Mg at the Σ13 (510)[001] symmetric tilt grain boundary in fcc Cu, most stable site, one solute atom per 0.98 nm² by r2SCAN -> shortest Mg–Cu interatomic distance involving the solute 2.69 Å, Bader charge of the Mg solute 1.60 e, Voronoi polyhedral volume of the Mg solute atom 15.6 Å³